First-principles data

A neutral V_Fe center in HfFe2Ge in Fm-3m, cubic (32-atom simulation cell) was studied in DFT (r2SCAN) (remark: doubtful), where its average outward displacement of the defect's nearest neighbors equals -0.083 Å and its displacement d_max of the most displaced host atom equals 0.206 Å.

A neutral V_Co center (next to 12 Co) in NbCo7 in Fm-3m, cubic (32-atom simulation cell) was studied in DFT (PBEsol), where its average outward displacement of the defect's nearest neighbors equals -0.029 Å and its displacement d_max of the most displaced host atom equals 0.029 Å.

Neutral antisite vanadium on the W sublattice in W2VSnS8 in Imm2, orthorhombic (24-atom simulation cell) was studied in r2SCAN+rVV10, where its average outward displacement of the defect's nearest neighbors equals -0.043 Å and its displacement d_max of the most displaced host atom equals 0.046 Å.

Within r2SCAN+D3(BJ), a neutral V_Se center (site 2 of 9) in ordered PtSe1.8Te0.2 in P3m1, trigonal (60-atom simulation cell) is found to have an average outward displacement of the defect's nearest neighbors of 0.059 Å and a displacement d_max of the most displaced host atom of 0.117 Å.

A neutral Ni vacancy (next to 3 Fe, 5 Ni and 4 Pt) in Fe2Pt4Ni5 in C2/m (33-atom cell) was studied in DFT (PBEsol), where its average outward displacement of the defect's nearest neighbors equals -0.021 Å and its displacement d_max of the most displaced host atom equals 0.104 Å.

A neutral V_S center (site 3 of 7) in ZrSn3S7Te in P3m1, trigonal (36-atom simulation cell) was studied in r2SCAN+D3(BJ), where its average outward displacement of the defect's nearest neighbors equals 0.074 Å and its displacement d_max of the most displaced host atom equals 0.659 Å.

Within DFT (r2SCAN), a neutral V_C center (site 2 of 3) in CrHfCN in P3m1, trigonal (48-atom simulation cell) is found to have an average outward displacement of the defect's nearest neighbors of 0.057 Å and a displacement d_max of the most displaced host atom of 0.110 Å.

Within DFT (r2SCAN), a neutral V_Rh center in La2RhSi3 in P6/mmm, hexagonal (24-atom simulation cell) is found to have an average outward displacement of the defect's nearest neighbors of 0.039 Å and a displacement d_max of the most displaced host atom of 0.039 Å.

A neutral Mg-on-Li antisite (next to 4 Li and 4 Si) in Li2MgSi in F-43m (64-atom cell) was studied in DFT (r2SCAN), where its average outward displacement of the defect's nearest neighbors equals 0.052 Å and its displacement d_max of the most displaced host atom equals 0.119 Å.

Within DFT (r2SCAN), a neutral V_Sb center in CoNi2Sb in P4/mmm, tetragonal (32-atom simulation cell) is found to have an average outward displacement of the defect's nearest neighbors of -0.093 Å and a displacement d_max of the most displaced host atom of 0.184 Å.

Within DFT (r2SCAN), a neutral V_W center (site 1 of 3) in ordered W0.875Mo0.125 in R-3m, rhombohedral (32-atom simulation cell) is found to have an average outward displacement of the defect's nearest neighbors of -0.025 Å and a displacement d_max of the most displaced host atom of 0.027 Å.

Within DFT (r2SCAN), a neutral V_Sn center (site 1 of 3) in ordered Sn0.25Si0.75 in P3m1, trigonal (36-atom simulation cell) is found to have an average outward displacement of the defect's nearest neighbors of -0.536 Å and a displacement d_max of the most displaced host atom of 0.674 Å.

A neutral V_Cu center in LaNi3Cu2 in P6/mmm, hexagonal (36-atom simulation cell) was studied in DFT (r2SCAN), where its average outward displacement of the defect's nearest neighbors equals -0.012 Å and its displacement d_max of the most displaced host atom equals 0.270 Å.

A neutral Ga vacancy in Zr4GaC2 in Cmcm (42-atom cell) was studied in DFT (r2SCAN), where its average outward displacement of the defect's nearest neighbors equals -0.080 Å and its displacement d_max of the most displaced host atom equals 0.145 Å.

Within DFT (r2SCAN), a neutral V_Al center in Hf3Rh2NiInAl2 in Cm, monoclinic (27-atom simulation cell) (remark: doubtful: the result may have an error that comes from the set-up or the analysis) is found to have an average outward displacement of the defect's nearest neighbors of -0.200 Å.

A neutral Si_Cu center in AuCuSi2 in P2/m, monoclinic (32-atom simulation cell) was studied in DFT (PBEsol) (remark: doubtful: the result may have an error that comes from the set-up or the analysis), where its average outward displacement of the defect's nearest neighbors equals 0.010 Å.

A neutral V_Al center (site 1 of 2) in In5GaAl2As8 in Pm, monoclinic (32-atom simulation cell) was studied in DFT (r2SCAN), where its average outward displacement of the defect's nearest neighbors equals -0.042 Å and its displacement d_max of the most displaced host atom equals 0.114 Å.

Within DFT (PBEsol), a neutral Se_Sn center (site 2 of 3) in Sn3Ge5Se3Te5 in Pm, monoclinic (32-atom simulation cell) is found to have an average outward displacement of the defect's nearest neighbors of -0.007 Å and a displacement d_max of the most displaced host atom of 0.196 Å.

A neutral V_S center in PdGeS in Pca21, orthorhombic (24-atom simulation cell) was studied in DFT (r2SCAN), where its average outward displacement of the defect's nearest neighbors equals 0.103 Å and its displacement d_max of the most displaced host atom equals 0.327 Å.

A neutral V_In center in In3BN4 in P-43m, cubic (64-atom simulation cell) was studied in DFT (r2SCAN), where its average outward displacement of the defect's nearest neighbors equals 0.116 Å and its displacement d_max of the most displaced host atom equals 0.142 Å.

Within r2SCAN+D3(BJ), a neutral V_Zr center in ZrSHCl in R3m, rhombohedral (28-atom simulation cell) is found to have an average outward displacement of the defect's nearest neighbors of -1.274 Å and a displacement d_max of the most displaced host atom of 1.850 Å.

Within DFT (r2SCAN), a neutral V_Tl center in LaHg2Tl in Fm-3m, cubic (32-atom simulation cell) is found to have an average outward displacement of the defect's nearest neighbors of -0.298 Å and a displacement d_max of the most displaced host atom of 0.298 Å.

A neutral Si vacancy (site 2 of 13) in Ge2Si13C in Cm (32-atom cell) was studied in DFT (PBEsol), where its average outward displacement of the defect's nearest neighbors equals 0.083 Å and its displacement d_max of the most displaced host atom equals 0.477 Å.

A neutral V_Pt center in Pt2Pd9Ag in P4/mmm, tetragonal (24-atom simulation cell) was studied in DFT (r2SCAN), where its average outward displacement of the defect's nearest neighbors equals -0.032 Å and its displacement d_max of the most displaced host atom equals 0.056 Å.

Within DFT (PBEsol), a neutral Te vacancy (site 3 of 3) in Cd2Hg2STe3 in P1 (32-atom cell) is found to have an average outward displacement of the defect's nearest neighbors of -0.016 Å and a displacement d_max of the most displaced host atom of 1.349 Å.

A neutral V_Cu center (4-fold site) in CaCu2P2 in P4/nmm, tetragonal (30-atom simulation cell) was studied in DFT (r2SCAN), where its average outward displacement of the defect's nearest neighbors equals 0.026 Å and its displacement d_max of the most displaced host atom equals 0.122 Å.

Within DFT (r2SCAN), a neutral Zn vacancy (site 1 of 2) in Rb2Zn3S4 in Ibam (36-atom cell) is found to have an average outward displacement of the defect's nearest neighbors of -0.060 Å and a displacement d_max of the most displaced host atom of 0.227 Å.

Within DFT (r2SCAN), a neutral Ga vacancy in MgGa2 in Fd-3m (48-atom cell) is found to have an average outward displacement of the defect's nearest neighbors of -0.232 Å and a displacement d_max of the most displaced host atom of 0.267 Å.

A neutral Ta_Al center (12-fold site) in TaCoAl5 in P4/mmm, tetragonal (28-atom simulation cell) was studied in DFT (r2SCAN), where its average outward displacement of the defect's nearest neighbors equals -0.018 Å and its displacement d_max of the most displaced host atom equals 0.065 Å.

Within hybrid DFT (HSE06), a neutral V_Ge center (site 2 of 2) in Ge4HfSnO8 in P2/m, monoclinic (42-atom simulation cell) is found to have an average outward displacement of the defect's nearest neighbors of 0.207 Å and a displacement d_max of the most displaced host atom of 0.757 Å.

A neutral V_Se center in Sc2GeSe in R-3m, rhombohedral (28-atom simulation cell) was studied in DFT (r2SCAN), where its average outward displacement of the defect's nearest neighbors equals 0.048 Å and its displacement d_max of the most displaced host atom equals 0.050 Å.

A neutral V_Ti center in Hf5TiN6 in P-6m2, hexagonal (48-atom simulation cell) was studied in DFT (r2SCAN), where its average outward displacement of the defect's nearest neighbors equals 0.113 Å and its displacement d_max of the most displaced host atom equals 0.115 Å.